DFT results

amorphous InGaZnO$_{4}$ with a low mass density of 5.24 g cm⁻³, Zn atom (bonded to 3 O; to 4 O without the defect; 2.99 Å from the defect) at an O vacancy holding one H (charge -1; as H on metal; the missing O was bonded to 2 Ga and 1 Zn; nearest metals Ga at 1.7 Å, Ga at 1.8 Å, Zn at 3.1 Å, Zn at 3.3 Å and In at 3.4 Å) by HSE06 on r2SCAN geometries (remark: such values missed their lab check; a learned potential made the glass; metals trap two of the electrons, and in HSE06 such forms are almost never as stable as charge +1) => C_Q (e²qQ/h) of ⁶⁷Zn 56.0 MHz